Calculated properties

crystal & case & theory & remark & IR intensity per cell summed over both in-plane directions [km/mol] \\
\hline
Si(110) covered with hydrogen except at the reacting site & band of the Si-H stretch of SiH bonded to three Si (2 modes per cell) at the reacting site after the step SbH3(g) → SbH2* + H* (at two bonded surface atoms (bare Si and bare Si)), lateral cell size 1.3 nm² & DFT (PBEsol) & not checked against measurements; the product may have lower forms; rough, from few k-points & 170 \\